orthorhombic InGaAsSb (No. 25) (-1.2% (100) biaxial strain) was studied in PBE+D3, where its strain energy per atom equals 2.871 meV/atom and its mean in-plane stress σ∥ (positive = tensile) equals -1.285 GPa.
monoclinic Ga₅AlN₆ (No. 8) (+2.4% (010) biaxial strain) was studied in SevenNet-l3i5 (machine-learned potential), where its strain energy per atom equals 15.12 meV/atom and its mean in-plane stress σ∥ (positive = tensile) equals 8.611 GPa.
Within GFN1-xTB (tight binding), cubic InN (No. 216) (under uniaxial strain of -1.5% in the [110] direction) is found to have a strain energy per atom of 1.028 meV/atom and a σ_uniaxial (tensile > 0) of -1.273 GPa.
alpha-Si₃N₄ (No. 159) (-3.6% (0001) biaxial strain) was studied in GGA-PBEsol, where its strain energy per atom equals 40.88 meV/atom and its mean in-plane stress σ∥ (positive = tensile) equals -17.56 GPa.
Within GFN1-xTB (tight binding), Ti4MoN5 (C2/m) (-3% biaxial strain in the (001) plane) is found to have a strain energy per atom of 17.91 meV/atom and a mean in-plane stress σ∥ (positive = tensile) of -9.934 GPa.
defect chalcopyrite CdAl₂Se₄ (+0.8% (001) biaxial strain) was studied in SevenNet-0 (machine-learned potential), where its strain energy per atom equals 0.398 meV/atom and its mean in-plane stress σ∥ (positive = tensile) equals 0.286 GPa.
rhombohedral InGaNAs (No. 160) (under uniaxial strain of -2% in the [0001] direction) was studied in SevenNet-l3i5 (machine-learned potential), where its strain energy per atom equals 2.823 meV/atom and its σ_uniaxial (tensile > 0) equals -2.337 GPa.
Within GGA-PBEsol, a sheet of W2Se3Te (-3% uniaxial strain in its plane, at right angles to a shortest lattice vector) is found to have a strain energy per atom of 11.45 meV/atom and a uniaxial stress as force per unit width (positive for tension) of -3.845 N/m.
Within CHGNet 0.3.0 (machine-learned potential), rhombohedral ScGaO₃ (No. 155) (+1% (0001) biaxial strain) is found to have a strain energy per atom of 2.298 meV/atom and a mean in-plane stress σ∥ (positive = tensile) of 3.337 GPa.
orthorhombic ordered InP₀.₂₅As₀.₇₅ (No. 35) (+2.4% (100) biaxial strain) was studied in GFN1-xTB (tight binding), where its strain energy per atom equals 8.078 meV/atom and its mean in-plane stress σ∥ (positive = tensile) equals 1.992 GPa.
Within MACE-MPA-0 (machine-learned potential), monoclinic InVSe₄ (No. 14) (under uniaxial strain of -0.5% in the [010] direction) is found to have a strain energy per atom of 0.145 meV/atom and a σ_uniaxial (tensile > 0) of -0.423 GPa.
Within PW91, wurtzite CdSe (P63mc) (+1.6% biaxial strain in the (0001) plane, other dimensions held) is found to have a strain energy per atom of 5.064 meV/atom and a mean in-plane stress σ∥ (positive = tensile) of 1.678 GPa.
A two-dimensional crystal of BiSbS₃ (ε_biax = -0.8% in plane) was studied in MACE-MPA-0 (machine-learned potential), where its strain energy per atom equals 0.849 meV/atom and its average in-plane stress (tensile positive) equals -0.617 N/m.
orthorhombic Sc₂PbS₄ (No. 62) (-1.2% (001) biaxial strain) was studied in GGA-PBEsol, where its strain energy per atom equals 2.511 meV/atom and its mean in-plane stress σ∥ (positive = tensile) equals -1.556 GPa.
tetragonal BaTiO₃ (No. 99) (+3% (110) biaxial strain, out-of-plane dimension fixed) was studied in MACE-MPA-0+D3(BJ) (machine-learned potential), where its strain energy per atom equals 20.59 meV/atom and its mean in-plane stress σ∥ (positive = tensile) equals 7.658 GPa.
BaSr3F8 (R-3m) (-0.5% biaxial strain in the (0001) plane) was studied in PET-MAD-S 1.6+D3(BJ) (machine-learned potential), where its strain energy per atom equals 0.313 meV/atom and its mean in-plane stress σ∥ (positive = tensile) equals -0.587 GPa.
Within GGA-PBE, a two-dimensional crystal of GeBi₂Te₄ (ε_biax = +3% in plane) is found to have a strain energy per atom of 11.55 meV/atom and an average in-plane stress (tensile positive) of 2.641 N/m.
Within PET-OMat-S (machine-learned potential), Sr2MnCoO6 (P4/mmm) (+1.8% shear strain between [100] and [001]) is found to have a strain energy per atom of 1.031 meV/atom and a tangential stress of 1.572 GPa.
Within LDA, monoclinic HfSSe (No. 10) (+1.5% (100) biaxial strain) is found to have a strain energy per atom of 4.146 meV/atom and a mean in-plane stress σ∥ (positive = tensile) of 2.308 GPa.
monoclinic ordered In₀.₂₅Al₀.₇₅N (No. 8) (under uniaxial strain of +1.5% in the [010] direction) was studied in GGA-PBEsol, where its strain energy per atom equals 2.019 meV/atom and its σ_uniaxial (tensile > 0) equals 3.778 GPa.
Within r²SCAN, orthorhombic BaSrTi₂O₆ (No. 38) (-2.4% (001) biaxial strain) is found to have a strain energy per atom of 17.63 meV/atom and a mean in-plane stress σ∥ (positive = tensile) of -9.877 GPa.
Mg4SSe3 (Pm) (-3.6% uniaxial strain along [001]) was studied in vdW-DF-cx, where its strain energy per atom equals 4.310 meV/atom and its σ_uniaxial (tensile > 0) equals -1.374 GPa.
orthorhombic ordered Sn₀.₂₅Si₀.₇₅ (No. 51) (under uniaxial strain of +4.5% in the [010] direction) was studied in GGA-PBE (remark: doubtful), where its strain energy per atom equals 12.54 meV/atom.
Within GGA-PBE, rhombohedral ordered Hg₀.₈Zn₀.₂S (No. 160) (-2.4% (10-10) biaxial strain) is found to have a strain energy per atom of 7.123 meV/atom and a mean in-plane stress σ∥ (positive = tensile) of -1.868 GPa.
monoclinic MnFe₃ (No. 12) (+4.5% strain along the [001] axis, no transverse cell relaxation) was studied in MEAM (force field) (remark: doubtful), where its strain energy per atom equals 17.37 meV/atom and its σ_uniaxial (tensile > 0) equals 9.754 GPa.
Within PET-OMat-S (machine-learned potential), a two-dimensional crystal of NbSe₂ (ε_biax = +0.5% in plane) is found to have a strain energy per atom of 0.536 meV/atom and an average in-plane stress (tensile positive) of 0.477 N/m.
Within bond-order (force field), rhombohedral ordered CdSe₀.₂Te₀.₈ (No. 160) (+0.8% (0001) biaxial strain) is found to have a strain energy per atom of 0.979 meV/atom and a mean in-plane stress σ∥ (positive = tensile) of 0.592 GPa.
Si3C2Sn (P3m1) (+2.4% biaxial strain in the (0001) plane, other dimensions held) was studied in GGA-PBE, where its strain energy per atom equals 12.63 meV/atom and its mean in-plane stress σ∥ (positive = tensile) equals 5.145 GPa.
rhombohedral CoNiSi₄ (No. 166) (under uniaxial strain of -1.5% in the [0001] direction) was studied in GFN1-xTB (tight binding), where its strain energy per atom equals 1.413 meV/atom and its σ_uniaxial (tensile > 0) equals -2.076 GPa.
Al2TaNbN4O2 (P1) (-2.4% uniaxial strain along [100]) was studied in PET-OMat-S (machine-learned potential), where its strain energy per atom equals 2.793 meV/atom and its σ_uniaxial (tensile > 0) equals -2.165 GPa.
Within GGA-PBE, tetragonal Sr₂HfTiO₆ (No. 123) (+4.5% (110) biaxial strain, out-of-plane dimension fixed) is found to have a strain energy per atom of 59.41 meV/atom and a mean in-plane stress σ∥ (positive = tensile) of 14.17 GPa.
Within Tersoff (force field), rhombohedral ordered Si₀.₅Ge₀.₅ (No. 166) (+1.5% (0001) biaxial strain) is found to have a strain energy per atom of 5.829 meV/atom and a mean in-plane stress σ∥ (positive = tensile) of 2.865 GPa.